Calculated properties

crystal  symmetry  case  method  remark  γ_surf [J m-2]
tetragonal HfTiNbSn(110) surface  No. 99  t_film = 12.3 Å  HSE06  doubtful: it includes the strain energy of another functional's geometry  1.70
monoclinic ordered Hf0.5Ti0.5S2(100) surface  No. 4  t_film = 17.4 Å  r²SCAN  -  0.54